{"formula": "UNa4O5", "sg": "I4/m", "case": "(0 0 1) surface plane, 4.6 Å thick", "xc": "N12", "IP [eV]": 4.17}
{"formula": "ScRbCs2F6", "case": "(110)-oriented film, ~13 Å thick, indexed on the ordered crystal's axes", "xc": "hybrid DFT (HSE06)", "IP [eV]": 8.58}
{"formula": "WFeO4Cl", "sg": "P4/nmm", "case": "2D form, 2-layer stack", "xc": "vdW-DF-cx", "remark": "not the ground state", "IP [eV]": 7.28}
{"formula": "Cd3O2Cl2", "sg": "P21/c", "case": "(0 0 1) surface plane, 8.9 Å thick", "xc": "DFT-PBEsol", "IP [eV]": 6.50}
{"formula": "Al4InP2As3", "sg": "Cm", "case": "(0 1 0) surface plane, 8.0 Å thick", "xc": "SCAN+rVV10", "IP [eV]": 5.72}
{"formula": "Cd2SSe", "sg": "I41/amd", "case": "(1 1 0) surface plane, 3.9 Å thick", "xc": "DFT (LDA)", "IP [eV]": 5.47}
{"formula": "Ag2KPSe4", "sg": "I-42m", "case": "(1 0 0) surface plane, 13.7 Å thick", "xc": "HISS", "IP [eV]": 5.54}
{"formula": "Sn2VS5Se", "sg": "Cm", "case": "2D form, 1 layer thick", "xc": "MGGAC", "remark": "doubtful", "IP [eV]": 6.71}
{"formula": "PtGeTe", "sg": "Pca21", "case": "(0 1 0) surface plane, 12.6 Å thick", "xc": "HSE03", "IP [eV]": 5.17}
{"formula": "HfIn2Cl2Br4", "sg": "C2/m", "case": "(0 0 1) surface plane, 11.9 Å thick", "xc": "DFT (r2SCAN)", "IP [eV]": 6.64}
{"formula": "WO2Cl2", "case": "2D form", "xc": "DFT-PBEsol", "IP [eV]": 7.99}
{"formula": "ScSiSe3", "case": "Tl substituting for Si in a sheet, 1 in 8", "xc": "DFT (LDA)", "IP [eV]": 5.82}
{"formula": "Sn2S3", "case": "neutral S vacancy (4-fold site) in a sheet, 30-atom cell", "xc": "TPSS", "IP [eV]": 5.28}
{"formula": "SrSbO2Cl", "sg": "Cmcm", "case": "(1 0 0) surface plane, 11.3 Å thick", "xc": "hybrid DFT (HSE06)", "IP [eV]": 6.64}
{"formula": "AgBaSF", "sg": "P4/nmm", "case": "(1 0 0) surface plane, 16.8 Å thick", "xc": "DFT (r2SCAN)", "IP [eV]": 4.03}
{"formula": "Ga2In3P4Sb", "sg": "Cm", "case": "(0 1 0) surface plane, 4.1 Å thick", "xc": "DFT (r2SCAN)", "IP [eV]": 5.55}
{"formula": "Lu2S2Te", "sg": "Immm", "case": "(0 1 0) surface plane, 13.1 Å thick", "xc": "DFT (LDA)", "IP [eV]": 5.66}
{"formula": "Sn2Pt3SeS9", "sg": "Cm", "case": "2D form, 2-layer stack", "xc": "optB88-vdW", "remark": "doubtful", "IP [eV]": 5.95}
{"formula": "GaInS2", "sg": "P21/m", "case": "(0 1 0) surface plane, 11.0 Å thick", "xc": "DFT (r2SCAN)", "IP [eV]": 5.05}
{"formula": "Zn2MgTe3", "sg": "I-4m2", "case": "(1 0 0) surface plane, 4.4 Å thick", "xc": "MS0", "IP [eV]": 5.71}
{"formula": "orthorhombic perovskite GaYO3", "case": "(0 0 1) surface plane, 7.9 Å thick", "xc": "hybrid DFT (HSE06)", "IP [eV]": 7.08}
{"formula": "InYSe3", "sg": "P21/m", "case": "(1 0 0) surface plane, 13.9 Å thick", "xc": "hybrid DFT (HSE06)", "IP [eV]": 6.18}
{"formula": "FeSeS", "sg": "P21/c", "case": "(0 1 0) surface plane, 8.3 Å thick", "xc": "HISS", "remark": "doubtful: the k-points may have missed a band edge, or a crossing of bands", "IP [eV]": 6.02}
{"formula": "AgMgRbTe2", "sg": "I-4m2", "case": "(1 0 0) surface plane, 9.0 Å thick", "xc": "DFT (LDA)", "IP [eV]": 4.50}